{"compound": "low-density a-InGaZnO4 model with ρ = 5.24 g·cm⁻³", "system": "O atom (bonded to 2 In and 1 Ga at 1.83 to 2.19 Å), sample 1, generated by quenching, no defect introduced", "method": "r2SCAN with semicore states", "remark": "such values missed their lab check; a learned potential made the glass", "quadrupole coupling C_Q of ¹⁷O [MHz]": 5.04}